Simulation summary

crystal, symmetry, case, method, remark, ⁹¹Zr anisotropic hyperfine coupling constant b (A∥ = a + 2b) [MHz]
monoclinic ZrO2, P2_1/c, "vanadium on the Zr site, charge +2, spin 1/2, about C1 symmetry, nucleus: Zr with 7 O at 2.01 to 2.32 Å, 2.15 Å from the atom with the most spin", HSE06, "hardly checked against measurements for such a metal; a lower, rearranged state exists; the isotropic part lacks core polarization", 0.51